Calculated properties

The band of the antisymmetric C-H stretch of CH3 bonded to Si (4 modes per cell) at the reacting site after the step O-H* + SiMe3(NEt2) → O-SiMe2(NEt2)* + CH4 on a-SiO2 (4.1 OH/nm²) (cell area 1.5 nm²) was studied in r2SCAN+rVV10 (remark: not checked against measurements; one small patch, and a learned potential made the glass; the product may have lower forms), where its infrared intensity (per cell, field normal to the surface) equals 15 km/mol.